DFT results

CdTe (111)B/hexagonal MoTe2 (0001) interface by r2SCAN+rVV10 => ideal work of separation 0.348 J/m², minimum atom–atom distance between film and substrate 2.85 Å, interfacial dipole energy 0.464 eV
ZnO (10-10) on an AlN (10-10) substrate by r2SCAN+rVV10 with HSE06 band edges => barrier height for holes going from ZnO to AlN -0.379 eV, barrier height for electrons going from AlN to ZnO -3.50 eV; vs measured: the interface of AlN with ZnO: valence band offset 0.4 eV (in size, film, ZnO grown by plasma-enhanced MBE, XPS), conduction band offset 3.29 eV (in size, XPS)
InWTi2 (P4/mmm, no. 123) by r2SCAN => mass per unit volume 9.41 g/cm³, energy above the convex hull of competing phases -32 meV/atom, cohesion energy 5.15 eV/atom, density of states at the Fermi energy 0.60 per eV per atom
rhombohedral LaAlO3 (10-14) contacted by Hf5Ge3 (10-10) by r2SCAN+rVV10 with HSE06 band edges (remark: this method failed a lab check: a barrier's change between two metals on one substrate) => n-type SBH 1.10 eV, p-type SBH 4.14 eV
CoTa3B5 (P-62c, no. 190), (10-11)-oriented surface, spin polarization neglected by r2SCAN => E_surf 3.22 J/m²
P42/mnm MgF2(100) on I4/mmm SnF4(001) by r2SCAN+rVV10 with HSE06 band edges => barrier height for holes going from MgF2 to SnF4 -0.600 eV, barrier height for electrons going from SnF4 to MgF2 3.49 eV
Zn4Sb2O9 (P-3c1, no. 165) by G0W0 from r2SCAN => calculated fundamental band gap from G₀W₀ 3.43 eV
YO (R-3m) by r2SCAN => volume 18.1 Å³ per atom
InMg2BiO6 (R3, no. 146) by HSE06 (remark: or more) => smallest HSE06-calculated vertical energy difference between the electron band and the next band near the CB edge 3 eV
SiO2 (100) [P4_12_12] on a Ge (110) substrate by r2SCAN+rVV10 with HSE06 band edges => barrier height for holes going from SiO2 to Ge -4.18 eV, barrier height for electrons going from Ge to SiO2 2.71 eV
Co2FeAl (100)/LiBr (100) interface by r2SCAN+rVV10 (remark: this method failed a lab check: work of separation) => ideal work of separation 0.526 J/m²
hexagonal La2O3 by HSE06 => calculated min. direct gap 5.42 eV, calculated E_g^SOC 5.27 eV; vs measured: band gap 5.4 eV; La2O3 (C-form, Ia-3): optical gap 5.6 eV (film, onset of strong absorption, UV absorption edge)